ordered Ga0.25Al0.75N in P-43m, Pb dopant on an Al site, on 1 of 12 sublattice sites
functional: DFT (PBEsol)
lattice constant a: 4.467 Å
mean distance from the doped site to its 4 nearest neighbours: 2.243 Å
change in volume per atom: 4.180 %

Al2NP in P3m1
functional: vdW-DF-C09
remark: doubtful: it includes the strain energy of another functional's geometry
formation energy: -0.80 eV/atom

Mg2GeZnO4 in P2/m
functional: MACE-MPA-0 (machine-learned potential)
formation energy: -1.89 eV/atom

Fe2AlB2 in Cmmm, (100) surface, 4.3 Å film
functional: DFT (PBEsol)
mean distance to the nearest neighbour: 1.978 Å
distance between the film's outermost nuclei: 2.944 Å
shortest distance between two atoms: 1.748 Å